First-principles data

| Compound | Space group | Case | Theory | Remark | Result |
|---|---|---|---|---|---|
| VPtSi | - | (110) film, about 8 Å thick (on the ordered crystal's own axes), with Nb for the outermost Si | DFT (PBEsol) | - | mean distance to the nearest neighbour 2.485 Å; height between the outermost atoms 6.752 Å; distance from a replaced site to the nearest atom of the rest of the film 2.602 Å |
| boron subarsenide (B₆As) | - | Te-for-As substitution, 1 in 4 | MACE-MPA-0 (machine-learned potential) | - | substitution energy 1.4 eV |
| Al₂In₂BAs₅ | Cm | - | PET-MAD-S 1.6+D3(BJ) (machine-learned potential) | - | shear modulus (Hill average) 39.54 GPa; Young's modulus (Hill average) 99.88 GPa |
| cubic NiO (001) | - | 6.3 Å film | DFT (PBE) | not the ground state | surface energy 0.6 J/m² |
| W₃TaSe₄Te₄ | P3m1 | Sb-for-Te substitution (site 2 of 4), 1 in 12 | DFT (LDA) | doubtful: it includes the strain energy of another functional's geometry | substitution energy 1.2 eV |
| Zn₂BeS₂Te | Imm2 | - | DFT (r2SCAN) | - | lattice constant a 3.853 Å; lattice constant b 3.890 Å; lattice constant c 16.42 Å; density 4.473 g/cm³; mean distance to the nearest neighbour 2.313 Å; shortest distance between two atoms 2.214 Å |
| NiCoFe₂B₂ (110) | Fmm2 | 5.3 Å film | DFT (r2SCAN) | - | density of states within about 0.2 eV of the Fermi level 0.535 states/eV per atom; spin polarisation near the Fermi level -48.03 %; largest spin moment on one atom 2.845 μB |
| NbTaY₂O₈ | C2 | neutral Y monovacancy (site 2 of 2), 24-atom cell | DFT (r2SCAN) | - | net spin moment of the cell 3 μB; largest spin moment on one atom 0.576 μB |
| LiBC₅ | Amm2 | - | PET-MAD-S 1.6 (machine-learned potential) | - | shear modulus (Hill average) 94.40 GPa; Young's modulus (Hill average) 229.8 GPa; Poisson's ratio (Hill average) 0.217; longitudinal speed of sound in a polycrystal 11.17 km/s; transverse speed of sound in a polycrystal 6.713 km/s; elastic Debye temperature 1070 K |
| NbBiLi₂O₆ | R3 | - | DFT (PBEsol) | - | lattice constant a 5.220 Å; lattice constant c 14.01 Å; density 6.207 g/cm³; mean distance to the nearest neighbour 1.969 Å; mean distance from Bi to its 6 nearest neighbours 2.111 Å |
| beta-Sn₃N₄ (0001) | P6₃/m | 8.6 Å film | DFT (LDA) | - | electron affinity 6.0 eV |
| Cd₂Mg₂S₂TeSe | Cmm2 | - | DFT (PBEsol) | - | mean electron mass 0.16 electron masses |
| cubic perovskite NbSrO₃ | - | - | DFT (LDA) | - | density of states within about 0.4 eV of the Fermi level 0.247 states/eV per atom |
| Al₂InN₂P | P3m1 | neutral P-on-N antisite (next to 1 Al), 24-atom cell, from the pure elements | DFT (r2SCAN) | - | defect formation energy 1.9 eV |
| Mg2GaVP4 | I-4 | neutral V-on-Mg antisite (site 1 of 2), 32-atom cell | HSEsol | - | calculated gap between filled and empty levels 0.000 eV; net spin moment of the cell 3 μB; largest spin moment on one atom 1.662 μB |
| Hf₂SiGeO₈ | Immm | - | MACE-MPA-0 (machine-learned potential) | - | volume 11 Å³ per atom |